DFT results

With r2SCAN, we obtain for the scandium nickel germanide ScNi<sub>15</sub>Ge<sub>4</sub> (P4/mmm) a mean Bader charge (Sc) of 1.49 e, a mean Bader charge (Ni) of -0.16 e and a mean Bader charge (Ge) of 0.22 e.